First-principles data

ordered In0.5Ga0.5S [P63mc], 2D slab, thickness 1 layer by vdW-DF-cx => direction-averaged hole mass m_h (harmonic mean) 3.554 m_e
InGa3S4 [Cm] by rev-vdW-DF2 => direction-averaged hole mass m_h (harmonic mean) 0.334 m_e, mixing energy relative to GaS and InS in the P63/mmc structure 18.74 meV/atom